DFT results

Within a constant relaxation time in r2SCAN, chalcopyrite AgInS₂ [I4̄2d] (temperature: 600, doping: 18) is found to have a Seebeck coefficient with 10¹⁸ electrons per cm³ at 600 K from the bands alone of -339 μV/K and a Seebeck coefficient with 10¹⁸ holes per cm³ at 600 K from the bands alone of 664 μV/K.